Calculated properties

1. cubic V-Mo-Cr compound V₂MoCr in Fm-3m, (110) surface plane, 12.6 Å thick film: r²SCAN E_surf 2.98 J m-2